First-principles data

silicon, Hf in an interstitial position, charge +2, spin 1, about C3v symmetry, nucleus: Si with 4 Si at 2.33 to 2.52 Å and 1 Hf at 2.52 Å, 2.52 Å from the atom with the most spin, mean of 3 alike by DD-PBE0 on HSE06 geometries (remark: the ground state is unsure; the isotropic part lacks core polarization) => Si-29 contact hyperfine constant -14.9 MHz, silicon-29 dipolar hyperfine coupling constant (A∥ − A_iso)/2 -0.95 MHz
4H-SiC (space group P63mc), F on C's site, 4H polytype, charge +2, spin 1/2, on the quasi-cubic site of C, about Cs symmetry, nucleus: Si with 4 C at 1.88 to 1.89 Å, 3.14 Å from the atom with the most spin by r2SCAN on HSE06 geometries (remark: this charge is never the stable one; the isotropic part lacks core polarization) => Si-29 contact hyperfine constant -106 MHz, silicon-29 dipolar hyperfine coupling constant (A∥ − A_iso)/2 -1.19 MHz